ScPd4Au(100) surface (Cmmm, no. 65) (film 8.0 angstroms in thickness) was studied in MVS, where its work function equals 4.43 eV.